{"formula": "bare monoclinic HfO2(-111)", "case": "surface Hf atom (bonded to 6 O, and to O of the adsorbate; 0.8 Å below the adsorbate-free surface's top heavy atom) beside adsorbed atomic O, coverage 0.76 per nm²", "xc": "r2SCAN ΔSCF on r2SCAN+rVV10 geometries", "remark": "its lab check passed, but had no case like this; its calibration, in a metal, may not carry over; less sure for a transition metal in a compound", "Hf 4f7/2 BE (vs. E_vac of the adsorbate-free surface, one-point calibration to experiment) [eV]": 21.48}